Calculated properties

Task: estimate the one-shot HSE06 on r2SCAN+rVV10 orbitals and geometries result for a substrate-free Hf0.5Zr0.5O2 film 2 cation layers thick, cut parallel to the (001) plane of the monoclinic P21/c crystal (cations ordered in alternating Hf and Zr planes, 2 H2O per surface, in-plane cell area 27 Å²) (remark: not checked against measurements; sensitive to the arrangement of H).
Answer: ionization energy shift with respect to the bare film (referenced to the bulk band edge, average of both faces) -1.01 eV

Task: estimate the ωB97M-V//ωB97X-D3(BJ) result for the gas-phase ion-pair formation e⁻ + GaMe2(AsH3) → GaMe(AsH3)⁺ + CH3⁻ + e⁻ (remark: not checked against measurements).
Answer: thermodynamic energy threshold E_thr at 0 K 8.49 eV

Task: estimate the r2SCAN + harmonic transition-state theory result for an O vacancy near the Al2O3/cation-terminated In0.5Ga0.5As(001) interface (2.0 Å into the amorphous Al2O3 from interface 1, the upper cation-terminated (001) face of In0.5Ga0.5As against Al2O3, total charge +1, reaction: H in the O vacancy → the vacancy + H on a nearby anion) (remark: one path at one site in one model; the reactants have a lower arrangement; only H's modes are counted; no tunnelling; not checked against measurements).
Answer: ratio of forward rate constants for H and D, k_f(H)/k_f(D), at 125 °C 1.9 and ratio of forward rate constants for H and D, k_f(H)/k_f(D), at 400 °C 1.6

Q: What does r2SCAN+rVV10 give for a surface Hf atom (bonded to 6 O, and to N of the adsorbate; 1.8 Å below the adsorbate-free surface's top heavy atom; one of 2 alike) beside reacted Zr(NMe2)4 (split into C6H18N3Zr (on Hf and O) and C2H7N (with H from the slab, with no bond to the surface)) on hydroxylated monoclinic HfO2(-111) surface (2.3 terminal OH/nm², 2.3 bridging OH/nm²) (surface coverage 0.76 nm⁻²) (remark: other products may be lower)?
A: The Hf-O bond length (min) is 2.09 Å, the largest bond length d(Hf–O) is 2.28 Å and the d(Hf–N_ads) is 2.35 Å.

Q: What does ωB97M-V//ωB97X-D3(BJ) give for gaseous Ni(tmeda)ClI (tmeda: tetramethylethylenediamine)?
A: The ground-state multiplicity is 3.

Task: estimate the r2SCAN+rVV10 result for one H2O molecule in amorphous SiO2 (at one cell's bottleneck, centred 1.96 Å from the nearest atom of the undisturbed glass, closest contact O to Si 2.01 Å, at the transition state) (remark: a learned potential made the glass; what the saddle joins is unconfirmed; the barrier is only a lower bound for its path).
Answer: 7th highest harmonic vibrational wavenumber of the guest in the rigid glass 300 cm^-1 and 8th highest harmonic vibrational wavenumber of the guest in the rigid glass 260 cm^-1

Q: What does ωB97M-V//r2SCAN+rVV10 with a CCSD(T) cluster correction give for the etch step (*Si)GeHF2 → *SiH + GeF2(g) (GeF2 leaving) on Si(111) with one H bonded to every outermost Si atom (surface area of 1.15 nm² per cell) (remark: not checked against measurements)?
A: The reaction energy excluding product desorption is 0.42 eV.

Task: estimate the DFT (r2SCAN) result for diffusion of interstitial phosphorus in zircon-type ZrSiO4 (path: the lowest for long-range travel along one line, charge -1) (remark: a rival form or path lies close; not checked against measurements).
Answer: migration barrier at a hydrostatic volumetric strain of -1.5% 0.799 eV, migration barrier at a hydrostatic volumetric strain of +1.5% 0.857 eV, E_m at +2% biaxial (001) in-plane strain 0.743 eV, diffusion barrier for the most favourable orientation under uniaxial [100] loading, strain -1% 0.854 eV and diffusion barrier for the most favourable orientation under uniaxial [100] loading, strain +1% 0.803 eV

Task: estimate the PBEsol (partly with r2SCAN force constants) + T-matrix and Boltzmann transport result for a lanthanum atom occupying a magnesium lattice site in periclase (MgO) ([defect] = 1×10²⁰ cm⁻³, q = +1, ignoring scattering from mobile carriers) (remark: the same calculation in r2SCAN missed its lab check on dopants that give free carriers; the defect's scattering is probably a little low).
Answer: phonon thermal conductivity at room temperature with mean free paths limited to 20 nm by boundary scattering 15.1 W/mK, phonon thermal conductivity at room temperature with mean free paths limited to 100 nm by boundary scattering 21.9 W/mK and phonon thermal conductivity at room temperature with mean free paths limited to 1000 nm by boundary scattering 27.8 W/mK

Q: What does detailed balance with unit sticking on RPBE//rev-vdW-DF2 give for atomic Zn on Cu(111) (remark: the same calculation in rev-vdW-DF2 missed its lab check on binding energies)?
A: The log10 of the desorption rate constant in s⁻¹ at 200 °C is 6.8, the log10 of the desorption rate constant in s⁻¹ at 300 °C is 8.0 and the log10 of the desorption rate constant in s⁻¹ at 400 °C is 8.8.

Q: What does LAK + Boltzmann transport with a constant mean free path give for Zr2InN (P63/mmc) (r2SCAN structure) (remark: the same calculation in r2SCAN missed its lab check)?
A: The ordinary low-field Hall coefficient R_H for B ∥ a at 295 K (negative for electrons) is -1.60 ×10⁻¹⁰ m³/C, the low-field ordinary Hall coefficient R_H at 295 K for B ∥ c is -4.17 ×10⁻¹⁰ m³/C and the ordinary R_H at 295 K (low-field limit, directional average, negative if electron-like) is -2.46 ×10⁻¹⁰ m³/C.

Task: estimate the binary-encounter-Bethe (BEB) theory on Hartree-Fock orbitals with an ωB97M-V threshold result for gaseous SnH2Cl2 (name: dichlorodihydridotin) (remark: not checked against measurements).
Answer: total EI cross section (12 eV) 0.0744 Å², total EI cross section (15 eV) 1.28 Å², total EI cross section (20 eV) 4.06 Å², total EI cross section (30 eV) 7.62 Å², total EI cross section (50 eV) 10.2 Å² and total EI cross section (70 eV) 10.5 Å²